Task: estimate the r2SCAN+U result for tetragonal gallium fluoride (GaF3) in I4/mcm.
Answer: crystallographic density D_x 4.13 g/cc
Measurements on GaF3 (trigonal, R-3c) find a density of 4.47 g/cm³ (heated in F2 at 630 C).

Task: estimate the DFT-PBEsol result for cubic intermetallic V15Bi in Pm-3m.
Answer: crystallographic density D_x 7.42 g/cc and DOS at the Fermi level 1.27 per eV per atom